Computed values

Calculations on hexagonal Cs2AgCuTe2 [P-6m2, no. 187] with GGA-PBEsol yield an elastic Debye temperature of 173.1 K. With r²SCAN+D3(BJ), we obtain for orthorhombic AsOF [Pnma, no. 62] a volume of 14 Å³ per atom. With r²SCAN, we obtain for monoclinic Ca5P8 [C2/m, no. 12] a volume of 23 Å³ per atom. With GGA-PBEsol, we obtain for trigonal ordered Zn0.875Mg0.125Se0.875Te0.125 [P3m1, no. 156] a mean electron mass of 0.10 electron masses. With GGA-PBEsol, we obtain for trigonal Na3Li3Zn2NiO6 [P31m, no. 157] an energy of formation of -1.4 eV per atom. Calculations on tetragonal CrCoPd6 [P4/mmm, no. 123] with HSE (remark: not the ground state) yield a net moment of 1.0 μB per atom. Calculations on tetragonal Ru3Co3Ni [I4mm, no. 107] (-4.5% biaxial strain in the (001) plane) with GGA-PBEsol (remark: doubtful) yield a density of states within about 0.2 eV of the Fermi level of 1.328 states/eV per atom. Calculations on monoclinic NaVO2 [P2/c, no. 13] with WC yield a net moment of 0.0 μB per atom. With GGA-PBEsol, we obtain for cubic TiIrCoCu [F-43m, no. 216] a density of states within about 0.2 eV of the Fermi level of 1.181 states/eV per atom, a mean Fermi velocity of 2.089 10⁵ m/s, a spin polarisation near the Fermi level of -37.85 %, a shear modulus (Hill average) of 48.01 GPa, a Young's modulus (Hill average) of 134.4 GPa and an elastic constant C11 of 236.8 GPa. Calculations on tetragonal ordered Sc4FeIn0.5Ga2.5 [I4/mmm, no. 139] with r²SCAN yield a volume of 18 Å³ per atom. With GGA-PBEsol, we obtain for tetragonal AgLiIn2Te4 [I-4, no. 82] an energy of formation of -0.4 eV per atom. With r²SCAN, we obtain for LiAgAlInS4 [I-4] an elastic constant C13 of 45.61 GPa, an elastic constant C33 of 67.60 GPa, an elastic constant C44 of 28.24 GPa, a Poisson's ratio (Hill average) of 0.332, a longitudinal speed of sound in a polycrystal of 4.664 km/s and a transverse speed of sound in a polycrystal of 2.340 km/s.